First-principles data

K₃B₆O₁₀Br in R3m, No. 160
functional: HSE
calculated width of the largest electronic gap close to E_F: 6.633 eV
calculated E_gap (HOMO-LUMO): 6.633 eV

CeSbTe in P4/nmm, (001) surface, 9.0 Å film
functional: GGA-PBEsol
electronic DOS in a window of about ±0.2 eV centered on the Fermi energy: 3.239 states/eV per atom
spin polarization around the Fermi energy: 88.93 %
maximum site-projected spin moment: 0.646 μ_B